AlN (space group P63mc), P migration by the vacancy mechanism, wurtzite, on N's site, paired with a vacancy of N, charge +1 | r2SCAN | migration barrier (within the (0 0 1) plane): 4.90 eV | top of the highest hop in which the guest moves: 3.63 eV | upper bound on the migration barrier (in all three dimensions): 5.00 eV
(101̄4)-oriented AgIrF₆ surface (space group R3̄), top layer F, then F | r2SCAN | calculated gap at face: 0.25 eV
tantalum ditelluride (space group R3m) | r2SCAN+rVV10 | layer thickness between outermost nuclei: 3.66 Å | layer strain when freed: 0.0 % | layer spacing in the crystal: 7.03 Å | shortest contact between layers: 3.99 Å
(001)-oriented RbHgSbSe₃ surface (space group P2₁/c), top layer Sb, then Se, from the bulk band edges | r2SCAN+rVV10 | electron affinity: 3.23 eV
BaSbO₂F (space group Cmcm), F vacancy defect, at the allowed chemical potentials that minimize its formation energy | r2SCAN with HSE06 band edges (remark: further charges may be stable) | formation energy with Fermi level at valence band top (charge +1): -1.33 eV | formation energy with Fermi level at valence band top (charge 0): 1.55 eV
ZnAl2Se4 (space group I-4), N on Se's site | r2SCAN with HSE06 band edges | zero phonon line (electron capture at charge 0): 2.44 eV | relaxation energy (electron capture at charge 0): 0.52 eV | mean phonon energy (electron capture at charge 0): 45 meV | lower bound on the Huang Rhys factor (electron capture at charge 0): 11.5 | classical barrier to nonradiative capture (electron capture at charge 0): 1.77 eV | emission peak if radiative (electron capture at charge 0): 1.92 eV
2H-WTe2 (space group P63/mmc), F on Te's site | r2SCAN+rVV10 with HSE06 band edges | unpaired electrons (charge +1): 0.00 | unpaired electrons (charge 0): 1 | unpaired electrons (charge -1): 0.00
monoclinic ZrO2 (space group P21/c), N on O's site next to Si on Zr's site | PBE0 | binding energy (positive if they attract) (N_O(+2) + Si_Zr(0) → N_O–Si_Zr(+2)): 1.77 eV | binding energy (positive if they attract) (N_O(-1) + Si_Zr(0) → N_O–Si_Zr(-1)): 0.44 eV
La₃SbS₆ (space group Cmc2₁), interstitial S, at the allowed chemical potentials that minimize its formation energy | r2SCAN+rVV10 with HSE06 band edges (remark: further charges may be stable) | formation energy with Fermi level in mid gap: 0.55 eV
KAuF6 (space group R-3m), (11-20) surface, ending in 2 F over KAuF2, from the bulk band edges | r2SCAN | electron affinity: 6.84 eV
(010)-oriented Sn₂OF₂ surface (space group C2/m), top layer Sn, then 2 F, from the bulk band edges | r2SCAN+rVV10 | ionization potential: 5.65 eV
FeInO₂Cl₂ (space group Pmm2) | r2SCAN+U+rVV10 | energy above hull: 72 meV/atom | density: 4.24 g/cm³